Simulation summary

adsorbate-free c(4×4)β AlAs(001), neutral Si atom on Al's site, 1.28 nm² supercell by RPBE//r2SCAN+rVV10 (remark: r2SCAN+rVV10 missed its lab check) -> segregation energy from the ninth to the third atomic layer (negative if favourable) -0.97 eV, E_seg from atomic layer 9 to atomic layer 5 (negative if favourable) -0.44 eV, energy change on moving the solute from the ninth to the seventh atomic layer (negative if favourable) -0.24 eV
clean GaAs(001)-c(4×4)β, strained by −3.0% in its plane, neutral Al atom on Ga's site, 1.20 nm² supercell by r2SCAN+rVV10 (remark: this method missed its lab check) -> segregation energy from the ninth to the third atomic layer (negative if favourable) 0.02 eV, E_seg from atomic layer 9 to atomic layer 5 (negative if favourable) -0.01 eV, energy change on moving the solute from the ninth to the seventh atomic layer (negative if favourable) 0.00 eV
clean GaAs(001)-c(4×4)β, strained by −3.0% in its plane, neutral In atom on Ga's site, 1.20 nm² cell by rev-vdW-DF2//r2SCAN+rVV10 (remark: r2SCAN+rVV10 missed its lab check) -> segregation energy from the ninth to the third atomic layer (negative if favourable) -0.21 eV, E_seg from atomic layer 9 to atomic layer 5 (negative if favourable) -0.04 eV, energy change on moving the solute from the ninth to the seventh atomic layer (negative if favourable) -0.03 eV